Simulation summary

crystal, system, method, remark, charge state stable throughout the band gap of amorphous InGaZn4O7 [e]
interstitial In atom in the vicinity of the a-HfO2/a-InGaZn4O7 interface, "2.7 Å into the amorphous HfO2 from interface 1, bonded to 5 O at charge +3, bonded to 2 Hf + 3 O at charge +1", DFT-r2SCAN, one site in one model; shallow levels aren't counted, 3